Sn1 Te2 (I4_1/amd), neutral Sn vacancy (V(Sn)), 24 atoms per supercell by DFT (PBEsol) -> density of states within about 0.4 eV of the Fermi level 0.513 states/eV per atom
Ge1 Li1 (I4_1/amd), Si-for-Ge substitution (Si(Ge)) (site 1 of 2), 16.7% Si substitution by DFT (PBEsol) -> density of states within about 0.4 eV of the Fermi level 0.215 states/eV per atom
NaPb3 (Pm-3m), In substituting for Pb, 16.7% In by r2SCAN meta-GGA -> density of states within about 0.4 eV of the Fermi level 0.428 states/eV per atom
Ru3Pt (Pmm2) by rSCAN -> density of states within about 0.4 eV of the Fermi level 1.058 states/eV per atom
Mo2 Nb1 S8 Ta1 (P-6m2) by DFT-LDA -> density of states within about 0.4 eV of the Fermi level 0.348 states/eV per atom
Al1 N1 W2 (P6_3/mmc), O-for-N substitution (O(N)), site fraction 1/8 by DFT (PBE) -> density of states within about 0.4 eV of the Fermi level 0.581 states/eV per atom
W2GeSi3 (Aem2), Al substituting for Si (next to 5 Si and 5 W), 5.56% Al by r2SCAN+rVV10 -> density of states within about 0.4 eV of the Fermi level 0.144 states/eV per atom
C3 Ge2 Pb1 (P3m1), P-for-Pb substitution (P(Pb)), site fraction 1/4 by optB86b-vdW -> density of states within about 0.4 eV of the Fermi level 0.205 states/eV per atom